Computed values

Q: What does r²SCAN on a learned potential's paths give for Na migration by the vacancy mechanism in Na2Cu(NO3)4 (P21/c) (charge: 1, path: the easiest that leads in all three directions)?
A: The migration barrier in all three directions is 0.61 eV.

Q: What does HSE06 give for the (010) face of Sr<sub>2</sub>VO(AsO<sub>4</sub>)<sub>2</sub> (No. 9) (top layer 2 O, then Sr and As, from the bulk band edges)?
A: The ionization potential is 6.92 eV.

Task: estimate the r²SCAN+rVV10 with HSE06 band edges result for O replacing Bi in Sr<sub>2</sub>ZnBiP (No. 11).
Answer: unpaired electrons (charge +1) 0.00, unpaired electrons (charge -1) 0.00 and unpaired electrons (charge -2) 1

Q: What does r2SCAN give for the (010) face of Cu<sub>2</sub>ZnSiS<sub>4</sub> (copper zinc silicon sulfide) (No. 7) (top layer CuZnS<sub>2</sub>, then SiS)?
A: The outer atoms move out from slab middle (Zn) is -0.61 Å, the outer atoms move out from slab middle (S) is 0.10 Å and the outer atoms move out from slab middle (Cu) is -0.57 Å.

Task: estimate the r²SCAN with HSE06 band edges result for an O-site vacancy in YBS<sub>3</sub>O<sub>12</sub> (No. 15) (site (0.15, 0.15, 0.32), multiplicity 8, Wyckoff letter f) (remark: further charges may be stable).
Answer: zero phonon line (electron capture at charge +1) 5.87 eV, relaxation energy (electron capture at charge +1) 2.01 eV, mean phonon energy (electron capture at charge +1) 92 meV, lower bound on the Huang Rhys factor (electron capture at charge +1) 21.8, classical barrier to nonradiative capture (electron capture at charge +1) 1.84 eV and emission peak if radiative (electron capture at charge +1) 3.85 eV

Task: estimate the r2SCAN result for Si replacing Zr neighboring a Zr-site vacancy in monoclinic zirconia (remark: Si_Zr–v_Zr(-4) may not be converged; v_Zr can rearrange into a lower defect).
Answer: binding energy (positive if they attract) (Si_Zr(0) + v_Zr(-4) → Si_Zr–v_Zr(-4)) 2.08 eV

Q: What does HSE06 give for an In-site vacancy in InSbS<sub>3</sub> (No. 62) (remark: further charges may be stable)?
A: The transition level above valence band (+3/+1) is 0.62 eV, the transition level below conduction band (+3/+1) is 1.52 eV, the transition level above valence band (+1/-3) is 1.28 eV and the transition level below conduction band (+1/-3) is 0.87 eV.

Task: estimate the HSE06 result for a hafnium–oxygen divacancy in zircon-type hafnium silicate (remark: v_Hf–v_O(-4) may not be converged; v_Hf(-4) may not be converged).
Answer: binding energy (positive if they attract) (v_Hf(-4) + v_O(0) → v_Hf–v_O(-4)) 0.88 eV

Task: estimate the r²SCAN with HSE06 band edges result for F replacing O in ordered Hf<sub>0.5</sub>Zr<sub>0.5</sub>O<sub>2</sub> (No. 65) (4g (0.3, 0, 0)) (remark: further charges may be stable).
Answer: zero phonon line (hole capture at charge 0) 4.66 eV, relaxation energy (hole capture at charge 0) 0.91 eV, mean phonon energy (hole capture at charge 0) 78 meV, lower bound on the Huang Rhys factor (hole capture at charge 0) 11.6, classical barrier to nonradiative capture (hole capture at charge 0) 3.88 eV and emission peak if radiative (hole capture at charge 0) 3.76 eV

Q: What does r²SCAN with HSE06 band edges give for Eu replacing Zn in Zn<sub>2</sub>GeSiN<sub>4</sub> (No. 4) (at (0.08, 0, 0.37), Wyckoff 2a)?
A: The zero phonon line (hole capture at charge 0) is 2.39 eV, the relaxation energy (hole capture at charge 0) is 0.39 eV, the mean phonon energy (hole capture at charge 0) is 79 meV, the lower bound on the Huang Rhys factor (hole capture at charge 0) is 4.9, the classical barrier to nonradiative capture (hole capture at charge 0) is 2.58 eV and the emission peak if radiative (hole capture at charge 0) is 2.00 eV.

Q: What does HSE06 give for interstitial Pd diffusion in α-quartz germanium dioxide (net charge 0)?
A: The migration barrier (along [0 0 1]) is 0.37 eV.

Q: What does r²SCAN+rVV10 give for PtS2 (P-3m1)?
A: The theoretical layer band gap is 2.06 eV, the theoretical layer least direct gap is 2.19 eV and the theoretical layer band gap with spin-orbit coupling is 2.01 eV.

Q: What does r2SCAN give for the (010) face of CaAgF<sub>3</sub> (No. 62) (top layer a half layer of AgF, then F)?
A: The tensile surface stress averaged over directions is -0.4 N/m.

Q: What does r²SCAN with HSE06 band edges give for N replacing O in ZnSc<sub>2</sub>O<sub>4</sub> spinel?
A: The emission width at 300 K (electron capture at charge 0) is 0.68 eV.

Task: estimate the r2SCAN result for the (103) face of Sr<sub>2</sub>Ca<sub>2</sub>P<sub>2</sub>O (No. 139) (top layer a half layer of Sr<sub>2</sub>Ca, then P, from the bulk band edges).
Answer: ionization potential 2.03 eV

Task: estimate the r²SCAN with HSE06 band edges result for a Ba-site vacancy in Ba<sub>3</sub>(BO<sub>3</sub>)P (No. 194) (4f position, fractional coordinates 1/3, 2/3, 0.6) (remark: further charges may be stable).
Answer: transition level above valence band (-1/-2) 0.55 eV and transition level below conduction band (-1/-2) 1.72 eV

Q: What does DD-RSH-CAM give for an Ag-on-Ga antisite in chalcopyrite silver gallium sulfide (No. 122) (remark: further charges may be stable)?
A: The transition level above valence band (0/-1) is 0.87 eV, the transition level below conduction band (0/-1) is 1.92 eV, the transition level above valence band (-1/-2) is 1.45 eV and the transition level below conduction band (-1/-2) is 1.34 eV.

Q: What does r2SCAN give for the (011) face of LaGaOS<sub>2</sub> (No. 57) (top layer GaS, then La)?
A: The outer atoms move out from slab middle (S) is -0.07 Å and the outer atoms move out from slab middle (Ga) is -0.72 Å.

Task: estimate the r²SCAN with HSE06 band edges result for As replacing S in RhSnS (No. 14) (defect formation energy minimized over growth conditions).
Answer: formation energy with Fermi level at valence band top (charge 0) 1.12 eV and formation energy with Fermi level at valence band top (charge -1) 1.12 eV

Task: estimate the r²SCAN with HSE06 band edges result for Pb on Ba's site in BaPbF6 (R-3) (in the growth that favours it most) (remark: further charges may be stable).
Answer: formation energy with Fermi level at valence band top (charge +2) -2.98 eV, formation energy with Fermi level at valence band top (charge +1) -1.12 eV and formation energy with Fermi level at valence band top (charge 0) 0.19 eV

Q: What does DD-RSH-CAM give for an O-site vacancy in Ba<sub>2</sub>CaPd<sub>3</sub>O<sub>6</sub> (No. 69) (32p site (0.19, 0.12, 0.4))?
A: The transition level above valence band (+1/0) is 1.22 eV, the transition level below conduction band (+1/0) is 2.87 eV, the transition level above valence band (0/-1) is 2.60 eV, the transition level below conduction band (0/-1) is 1.50 eV, the transition level above valence band (-1/-2) is 3.71 eV and the transition level below conduction band (-1/-2) is 0.39 eV.

Task: estimate the r2SCAN result for the (110) face of PaPt<sub>5</sub> (No. 216) (top layer a half layer of Pt, then PaPt<sub>3</sub>).
Answer: tensile surface stress averaged over directions 2.1 N/m

Q: What does r2SCAN give for the (001) face of Fe<sub>7</sub>Sn<sub>8</sub> (No. 10) (top layer Sn, then Fe)?
A: The work function is 4.45 eV.

Q: What does r²SCAN with HSE06 band edges give for a K-site vacancy in K<sub>3</sub>Zn<sub>2</sub>F<sub>7</sub> (No. 139) (4e Wyckoff site, (x, y, z) = (0, 0, 0.18)) (remark: further charges may be stable)?
A: The unpaired electrons (charge 0) is 1 and the unpaired electrons (charge -1) is 0.00.